With PBEsol, we obtain for ZrTa<sub>2</sub>Si<sub>2</sub>Ge (Cmmm) (pressurized to 15 GPa) a mean density of states in a window of roughly ±0.2 eV centred on E<sub>F</sub> of 0.449 states/eV per atom.
With PW91, we obtain for MoReS<sub>4</sub> (Pm) (+1% [100] uniaxial strain, lateral dimensions fixed) a mean density of states in a window of roughly ±0.2 eV centred on E<sub>F</sub> of 0.531 states/eV per atom.